First-principles data

r2SCAN meta-GGA predicts that the Mg-In compound Mg₄In₃ (No. 139) has an average QTAIM atomic volume of Mg of 9.9 Å3 and an average QTAIM atomic volume of In of 41.0 Å3.

r2SCAN meta-GGA gives Sr4AuSn (C2/c) a 4d-projected local density of states at the Fermi level per eV per strontium atom of 0.64, a 5d-projected local density of states at the Fermi level per eV per gold atom of 0.029, a 5s-projected local density of states at the Fermi level per eV per tin atom of 0.028 and a 5p-projected local density of states at the Fermi level per eV per tin atom of 0.45.

r2SCAN meta-GGA gives CaLuIO6 (P-31c) an electron eff. mass (ab plane) of 0.65 m0 and an effective mass of electrons along the crystallographic c axis of 0.90 m0.

r2SCAN meta-GGA predicts that MnFeIrGe (manganese iron iridium germanide) (No. 31) has a Vzz at the Ge nucleus of 1.15 ×10²¹ V/m², an EFG asymmetry parameter η at the Ge site of 0.68, a magnitude of the Ge quadrupole coupling constant of 5.45 MHz and a max. NQR freq. (Ge) of 0.873 MHz.

r2SCAN shifted to the HSE06 gap predicts that La₃TcO₇ (lanthanum technetium oxide) (No. 63) has a theoretical E_onset − Eg of 0.09 eV, a direct absorption edge (α = 10 μm⁻¹) of 1.91 eV, a coefficient of direct absorption for 589 nm light of 0.60 per μm and an ideal solar conversion efficiency of a 0.5 micron thick PV cell without phonon-assisted absorption of 16.7 %.

r2SCAN meta-GGA predicts that ZrFe2P2 (P-3m1) has a minimum Fe–P interatomic distance of 2.23 Å and a minimum Zr–P interatomic distance of 2.71 Å.

r2SCAN meta-GGA predicts that the Pd-Ag-Zn compound PdAgZn₅ (No. 74) has a perceptual lightness L* of 83, a CIELAB red-green coordinate a* of 1, a b* of 0.00 and a chroma in the CIE L*a*b* colour space of 1.

r2SCAN meta-GGA gives Hf₇B₆CN₂ (No. 65) an imaginary part of the dielectric constant due to interband transitions at 0.5 eV of 64, an imaginary part of the dielectric constant due to interband transitions at 0.75 eV of 37, an imaginary part of the dielectric constant due to interband transitions at 1 eV of 30, an imaginary part of the dielectric constant due to interband transitions at 1.25 eV of 23, an imaginary part of the dielectric constant due to interband transitions at 1.5 eV of 18 and an imaginary part of the dielectric constant due to interband transitions at 2 eV of 18.

r2SCAN meta-GGA gives the W-Mo-Ni compound WMoNi₆ (No. 25) (remark: metallic, and in good metals electrons carry most of the heat) a Pugh's ductility index (B/G) of 2.57, a longitudinal sound velocity of 5.95 km s⁻¹, a vt of 3.01 km s⁻¹, a vm of 3.37 km s⁻¹, a Debye temperature of 444 K and a minimum lattice thermal conductivity of 1.3 W/mK.

r2SCAN + SOC gives Sr(SCN)₂ (No. 15) a spin-splitting energy ΔE (VB) of 0.00 meV, a spin-splitting parameter α of the valence band of 0.00 eV Å, a conduction-band spin splitting of 0.00 meV and a SOC-induced spin-splitting parameter α (conduction band) of 0.00 eV Å.

r2SCAN meta-GGA gives SrIn(PO₄)₂ (No. 12) a magnetization M of 0.08 Bohr magnetons per atom.

HSE06 hybrid DFT predicts that CsBeMnS₃ (cesium beryllium manganese sulfide) (No. 63) has a theoretical E_gap of 1.17 eV.